Within HSE06, an O vacancy with added 2 H near the interface of orthorhombic HfO2(100) on amorphous SiO2 (0.3 Å into the orthorhombic HfO2 from interface 1) (remark: one site in one model; includes a wider rearrangement of the stack; not checked against measurements) is found to have a passivation energy referenced to molecular H2, negative when exothermic, with EF at mid-gap of orthorhombic HfO2 of -0.40 eV.
Within HSE06, a Si dangling bond (backed by three O) with added H near the interface of SiO2 on Si(001) under 1.5% biaxial tension (3.6 Å deep in a-SiO2, measured from interface 2) (remark: one site in one model; a lower structure may be missing; this method missed its lab check) is found to have a passivation energy E_pass vs. molecular H2 (EF = Ev + Eg/2 of Si, exothermic if negative) of -1.96 eV.
an O vacancy with added H near the interface of Al-doped HfO2/SiO2 on Si(001) (0.5 Å into the amorphous SiO2 from interface 2, the first interface of SiO2 with HfO2) was studied in HSE06 (remark: one site in one model; includes a wider rearrangement of the stack; not checked against measurements), where its passivation energy E_pass vs. molecular H2 (EF = Ev + Eg/2 of Si, exothermic if negative) equals 0.10 eV.
a Ga vacancy with added 3 H near the interface of amorphous Al2O3 on β-Ga2O3(-201) (2.3 Å into the β-Ga2O3 from interface 1) was studied in HSE06 (remark: one site in one model; not checked against measurements), where its passivation reaction energy (negative if exothermic) exchanging atoms with H2 molecules (Fermi level at mid-gap of β-Ga2O3) equals -8.18 eV.